DFT results

Within MACE-MPA-0 (machine-learned potential), ScSbO4 (P-4m2) is found to have an energy of formation of -2.29 eV/atom.
Within r²SCAN, orthorhombic Nb2 O5 (#65) (uniaxially strained by -0.8% along [100]) (remark: doubtful: it includes the strain energy of another functional's geometry) is found to have an energy relative to the unstrained cell of 2.179 meV/atom.
orthorhombic Cs2 Li1 S4 V1 (#70) was studied in LDA, where its hole mass (harmonic mean over directions) equals 1.824 m_e.
CaPbHf2O6 (P4/mmm) was studied in SevenNet-0 (machine-learned potential), where its shear modulus (Hill average) equals 82.45 GPa, its Young's modulus (Hill average) equals 212.4 GPa, its elastic constant C11 equals 331.5 GPa, its elastic constant C12 equals 85.63 GPa, its elastic constant C13 equals 85.19 GPa and its elastic constant C33 equals 327.4 GPa.
RhCoAl2 (P4/mmm) was studied in GGA-PBEsol, where its energy of formation equals -0.83 eV/atom.
Ta2VCN2 (Amm2) was studied in PET-OMat-S (machine-learned potential), where its volume equals 11.2 Å³/atom.
hexagonal Co6 Ta1 W1 (#187) (biaxially strained by +1% in the (10-10) plane) was studied in MACE-MPA-0 (machine-learned potential), where its energy relative to the unstrained cell equals 3.238 meV/atom and its mean in-plane stress, positive in tension equals 4.270 GPa.
Within PBE+D3(BJ), 1T-PtSe2 (biaxially strained by -2% in the (0001) plane) is found to have a density of states within about 0.2 eV of the Fermi level of 0.247 states/eV per atom, a mean Fermi velocity of 4.566 10⁵ m/s, an energy relative to the unstrained cell of 9.808 meV/atom and a mean in-plane stress, positive in tension of -3.902 GPa.